First-principles data

Formula; Symmetry; Theory; Result
SiO(SO4); C2/c; r2SCAN meta-GGA; "density 3.30 g/cm³; cohesive energy 5.00 eV/atom"
BaTa2O3(AsO4)2; No. 166; r2SCAN meta-GGA; "density 5.51 g/cm³; energy above competing phases -1 meV/atom; cohesive energy 5.87 eV/atom"
double perovskite barium zinc tungstate; -; r2SCAN meta-GGA; "density 7.67 g/cm³; energy above competing phases -17 meV/atom; cohesive energy 5.76 eV/atom"
NaCaHoH6; No. 174; r2SCAN meta-GGA; "density 3.88 g/cm³; energy above competing phases -17 meV/atom"
monoclinic LaTaO4; P21/c; r2SCAN meta-GGA; "density 7.78 g/cm³; energy above competing phases -54 meV/atom; cohesive energy 7.40 eV/atom"
SrYPd2; No. 59; DFT-LDA; "density 7.02 g/cm³; states at Fermi level 0.57 per eV per atom"
Cs2Pd4In3; No. 164; r2SCAN+rVV10; "density 6.34 g/cm³; energy above competing phases 85 meV/atom; cohesive energy 3.41 eV/atom; states at Fermi level 0.48 per eV per atom"
full-Heusler ScPt2Sn; -; r2SCAN meta-GGA; "density 12.97 g/cm³; energy above competing phases 97 meV/atom; cohesive energy 5.57 eV/atom; states at Fermi level 0.47 per eV per atom"
TlCu5Se3; No. 136; r2SCAN meta-GGA; "density 7.74 g/cm³; energy above competing phases 33 meV/atom; cohesive energy 3.43 eV/atom"
B2 YRh; Pm-3m; DFT (PBE); "density 7.87 g/cm³; energy above competing phases -71 meV/atom; cohesive energy 5.79 eV/atom; states at Fermi level 0.49 per eV per atom"
Ra5Nb2O10; No. 5; r2SCAN meta-GGA; "density 8.09 g/cm³; energy above competing phases 30 meV/atom; cohesive energy 5.82 eV/atom"
KTaN2; P4/nmm; r2SCAN meta-GGA; "density 6.08 g/cm³; energy above competing phases 103 meV/atom; cohesive energy 5.61 eV/atom"